DFT results

HISS run on Si dangling-bond defect of the Si_2O≡Si type near the interface of Al2O3 on Si(001), 0.6 Å into the Si from interface 2, the lower (001) face of Si against Al2O3, total charge 0, reaction: Si• + NH3 → Si-NH2 + H (remark: one path at one site in one model; the bonds that change differ from those named; the released atom ends up bonded, not free; not checked against measurements) finished: ETS relative to neutral DB + NH3(g) = 1.00 eV, ΔEFS vs. DB⁰ + NH3(g) = -0.15 eV
r²SCAN run on an In dangling bond (backed by two P and one O) near the interface of Al2O3 on In-terminated InP(001), 0.4 Å into the InP from interface 2, the lower cation-terminated (001) face of InP against Al2O3, total charge 0, reaction: In• + NH3 → In-NH2 + H (remark: one path at one site in one model; the released atom ends up bonded, not free; not checked against measurements) finished: ETS relative to neutral DB + NH3(g) = 1.24 eV, ΔEFS vs. DB⁰ + NH3(g) = 0.49 eV